Simulation summary

| Formula | Space group | Theory | Result |
|---|---|---|---|
| Ta3Ge | P42/n | DFT (r2SCAN) | g(E$_F$) 0.47 per eV per atom |
| SrNiPd2In4 | R-3m | DFT (r2SCAN) | number of 3d electrons per nickel atom in filled states 9.0; mean energy of the filled nickel 3d states measured from the Fermi level -1.58 eV; number of 4d electrons per palladium atom in filled states 9.4; mean energy of the filled palladium 4d states measured from the Fermi level -3.27 eV; number of 5s electrons per indium atom in filled states 1.2; mean energy of the filled indium 5s states measured from the Fermi level -5.78 eV |
| K$_3$H$_2$Cl | P$\bar{3}$m1, trigonal | hybrid DFT (HSE06) | calculated bandgap 4.85 eV |
| Mg$_3$Ta$_6$O$_{11}$ | P$\bar{3}$m1, trigonal | DFT (r2SCAN) | slope of E$_g$ versus pressure -8.1 meV/GPa; calculated ∂E$_g$/∂(ln V) 1.66 eV; calculated rate of change of the minimum vertical gap with the natural logarithm of volume 0.72 eV; bulk modulus B 204 GPa |